First-principles data

Formula; Symmetry; Method; Result
orthorhombic lanthanum rhodium silicide (LaRh₃Si₂); Imma, No. 74; r²SCAN; "elastic tensor component C44 110 GPa; elastic tensor component C55 80.9 GPa; elastic tensor component C66 70.8 GPa"
Ca3Mg7Sn4; C2/m; r²SCAN; "distance between the nearest magnesium and tin atoms 2.86 Å; distance between the nearest calcium and tin atoms 3.33 Å"
orthorhombic intermetallic YMnGa₄; Pmma, No. 51; r²SCAN; largest on-site spin moment (sphere-integrated) 2.66 μB
tetragonal intermetallic BaAu₂ZnGa; I-4m2, No. 119; r²SCAN; B0 64 GPa
SrCa3Ru4O12; Pm; r²SCAN; "bare plasma frequency ωpl 2.41 eV; root-mean-square Fermi velocity 2.78 ×10⁵ m/s; ρλ 26.0 ×10⁻¹⁶ Ω m²; minimum plasma frequency 2.30 eV; ωp,max 2.49 eV; resistivity–mean free path product along the best axis 24.6 ×10⁻¹⁶ Ω m²"
HfTa5Mo4; P4/mmm; r²SCAN; atomic volume 17.3 A^3/atom
triclinic Cu₄MgGa₂Al₂O₄(AsO₄)₄; P1, No. 1; r²SCAN+U; "distance between the nearest arsenic and oxygen atoms 1.67 Å; distance between the nearest aluminum and oxygen atoms 1.73 Å; distance between the nearest gallium and oxygen atoms 1.79 Å; distance between the nearest copper and oxygen atoms 1.91 Å; distance between the nearest magnesium and oxygen atoms 2.01 Å"
Ca2YAu3; Cmmm; r²SCAN; "unscreened free-electron (Drude) plasma energy 5.43 eV; lowest unscreened intraband plasma energy over electric-field directions 4.46 eV; first (lowest) plasmon energy 11.07 eV; plasmonic figure of merit −ε′/ε″ at 633 nm 1.7; fraction of incident sunlight absorbed by an opaque specimen 32 %; light transmittance τv of a 10 nm layer 64 %"